Calculated properties

Cs2AgGaF6 (R-3m)
functional: the Bethe-Salpeter equation for an X-ray absorption spectrum (on r2SCAN's bands)
remark: at one of F's 2 sites
BSE absorption cross-section at the first F K-edge peak: 0.77 Mb

La2SeF4 (R-3m)
functional: the Bethe-Salpeter equation for an X-ray absorption spectrum (on r2SCAN's bands)
remark: at one of F's 2 sites
BSE absorption cross-section at the first F K-edge peak: 0.80 Mb

RaMgF4 (Cmcm), element: F, site: F2
functional: the Bethe-Salpeter equation for an X-ray absorption spectrum (on r2SCAN's bands)
remark: at one of F's 3 sites
BSE absorption cross-section at the first F K-edge peak: 2.31 Mb

NaAsF6 (R-3, No. 148)
functional: the Bethe-Salpeter equation for an X-ray absorption spectrum (on r2SCAN's bands)
BSE absorption cross-section at the first F K-edge peak: 2.02 Mb